{"compound": "aminated m-HfO₂(001) with 3.8 bridging NH₂/nm² and 3.8 bridging OH/nm²", "system": "surface Hf atom (bonded to 5 O and N, and to N of the adsorbate; 1.2 Å below the adsorbate-free surface's top heavy atom) beside intact adsorbed aniline, coverage 0.95 per nm²", "method": "HSE06 ΔSCF on r2SCAN+rVV10 geometries", "remark": "its lab check passed, but had no case like this; the surface is metastable, as it has a lower form; its calibration, in a metal, may not carry over; less sure for a transition metal in a compound", "E_B(Hf 4f7/2) (adsorbate-free surface E_vac = 0, calibrated to one experimental line) [eV]": 20.55}
{"compound": "α-cristobalite SiO₂(101) with 4.9 Q³ silanols/nm²", "system": "Hf atom (in HHfI2S; bonded to S and 2 I, and to 2 O of the surface) of the adsorbed product of the step O-HfI3* + H2S → O-HfI2(SH)* + HI (earlier: HfI4 binds at O-H and loses I as HI), coverage 0.61 per nm²", "method": "PBEsol ΔSCF on r2SCAN+rVV10 geometries", "remark": "its lab check passed, but had no case like this; its calibration, in a metal, may not carry over; the product may have lower forms; less sure for a transition metal in a compound", "E_B(Hf 4f7/2) (adsorbate-free surface E_vac = 0, calibrated to one experimental line) [eV]": 22.37}
{"compound": "H-terminated Si(110) (one H per top-layer Si atom)", "system": "Hf atom (in Cl3Hf; bonded to 3 Cl, and to Si of the surface) of the adsorbed product of the step Si-H* + HfCl4 → Si-HfCl3* + HCl, coverage 0.80 per nm²", "method": "PBEsol ΔSCF on r2SCAN+rVV10 geometries", "remark": "its lab check passed, but had no case like this; its calibration, in a metal, may not carry over; the product may have lower forms; less sure, as electrons probably drifted into a level that the hole pulls down; less sure for a transition metal in a compound", "E_B(Hf 4f7/2) (adsorbate-free surface E_vac = 0, calibrated to one experimental line) [eV]": 21.38}